DFT results

GeS2Sb2Te2 (R3m), nanosheet, 1-layer by r2SCAN+rVV10 (remark: doubtful) => electron affinity 4.76 eV
B2C2Pb (I4/mcm) by SevenNet-0 (machine-learned potential) => energy of formation 0.28 eV per atom
Ag2NiSn(100) (P4/nmm), 4.2-Å-thick slab by LDA (remark: doubtful: it includes the strain energy of another functional's geometry) => surface energy 1.25 J/m²
CaCd2P2 (P-3m1), tin substituting for phosphorus (SnP), 1-in-12 replacement by LDA => substitution energy 1.61 eV
BiCuS2 (Pnma), neutral missing bismuth atom (VBi), supercell of 32 atoms by PBEsol => theoretical widest gap near the Fermi level 0.205 eV, theoretical gap between filled and empty levels 0.000 eV [experiment: undoped BiCuS2 (Pnma): band gap 1.65 eV (approximate value)]
GaAl2Sb3 (P3m1), Sn substituting for Sb (next to 1 Al and 3 Ga), 1 in 12 by PBE+D3(BJ) => theoretical widest gap near the Fermi level 0.545 eV, theoretical gap between filled and empty levels 0.000 eV
BaO6SrTi2 (Amm2) by MACE-MPA-0 (machine-learned potential) => volume 12.9 Å³ per atom
As3Br3Sb4 (C2/m), nanosheet, 1-layer by PBE+D3(BJ) => energy of formation -0.16 eV per atom
CuO2Sn (P4mm), cadmium substituting for copper (CdCu), 1-in-8 replacement by PET-OMAD-S (machine-learned potential) (remark: doubtful: it includes the strain energy of another functional's geometry) => substitution energy -0.88 eV
MoNTi(100) (I-4m2), 4.2-Å-thick slab by PBE => mean distance to the nearest neighbour 2.035 Å, distance between the film's outermost nuclei 2.905 Å, shortest distance between two atoms 2.007 Å
SrSnN2 (P4/nmm), (100) surface, 8.0 Å film by PBEsol => electron affinity 3.60 eV
LiMg6MnO8 (P4/mmm) by HSE06 => largest spin moment on one atom 3.344 μB